| Compound | Symmetry | Case | Method | Result |
|---|---|---|---|---|
| CCrHfN | P4/mmm, No. 123 | Ti atom occupying a Hf lattice site, 1 in 8 | HSE06 | electronic density of states near the Fermi level (within about 0.4 eV) 0.035 states/eV per atom; total spin magnetic moment of the cell 0.000 Bohr magnetons; max. atomic spin moment m_s 2.597 Bohr magnetons |
| Co3Sn4 | R-3m, No. 166 | neutral vacancy on the Co sublattice (next to 1 Co and 7 Sn), 28-atom cell | r2SCAN | electronic density of states near the Fermi level (within about 0.4 eV) 0.532 states/eV per atom; spin polarisation near the Fermi level -28.05 %; total spin magnetic moment of the cell 8.449 Bohr magnetons; max. atomic spin moment m_s 1.373 Bohr magnetons |
| Ga2La | Cmmm, No. 65 | Y atom occupying a La lattice site, under -2.4% of biaxial strain in the (11-20) plane, 25% Y | LDA | electronic density of states near the Fermi level (within about 0.4 eV) 0.557 states/eV per atom |
| HfTi5AlC3 | R3m | - | TASK | electronic density of states near the Fermi level (within about 0.4 eV) 0.410 states/eV per atom |
| Ba2TiRuO6 | Cmmm | - | r2SCAN+D3(BJ) | electronic density of states near the Fermi level (within about 0.4 eV) 0.180 states/eV per atom; spin polarisation near the Fermi level -78.83 %; max. atomic spin moment m_s 1.228 Bohr magnetons |
| A15 PdV3 | Pm-3n, No. 223 | Ti atom occupying a Pd lattice site, 1 in 8 | vdW-DF3-opt2 | electronic density of states near the Fermi level (within about 0.4 eV) 1.245 states/eV per atom |
| Nb2CuC | P63/mmc | neutral C vacancy, 32-atom cell | r2SCAN+D3(BJ)-ATM | electronic density of states near the Fermi level (within about 0.4 eV) 0.629 states/eV per atom |
| Hf4CN3 | C2/m | neutral C vacancy, 48-atom cell | r2SCAN | electronic density of states near the Fermi level (within about 0.4 eV) 0.272 states/eV per atom |
| AsGa6N3P2 | Pm, No. 6 | neutral vacancy on the N sublattice (site 2 of 3), 24-atom cell | HSE06 | electronic density of states near the Fermi level (within about 0.4 eV) 0.082 states/eV per atom |
| Al5CuLaMo | C2, No. 5 | - | HSE06 | electronic density of states near the Fermi level (within about 0.4 eV) 0.402 states/eV per atom |
| AuSnZr6 | Pm-3, No. 200 | Bi atom occupying a Sn lattice site, 1 in 4 | PBEsol | electronic density of states near the Fermi level (within about 0.4 eV) 0.844 states/eV per atom |
| Pt5GaAs | P4/mmm | - | PBEsol | electronic density of states near the Fermi level (within about 0.4 eV) 0.228 states/eV per atom |
| ordered SrZn2In0.5Al1.5 | P-4m2, No. 115 | neutral Al-on-Zn antisite (site 1 of 3), 30-atom cell | r2SCAN | electronic density of states near the Fermi level (within about 0.4 eV) 0.334 states/eV per atom |
| GePbPd6Sc | P-6, No. 174 | - | HISS | electronic density of states near the Fermi level (within about 0.4 eV) 0.204 states/eV per atom; mixing enthalpy with respect to P-62m ScPd6Ge2 and P-62m ScPd6Pb2 12.77 meV/atom |
| C6Hf3NbTa2 | P-1, No. 2 | - | PBEsol | electronic density of states near the Fermi level (within about 0.4 eV) 0.274 states/eV per atom |
| Heusler AlCo2Ti | Fm-3m, No. 225 | Rh atom occupying a Co lattice site, 1 in 16 | r2SCAN | electronic density of states near the Fermi level (within about 0.4 eV) 0.345 states/eV per atom; total spin magnetic moment of the cell 8 Bohr magnetons; max. atomic spin moment m_s 0.953 Bohr magnetons |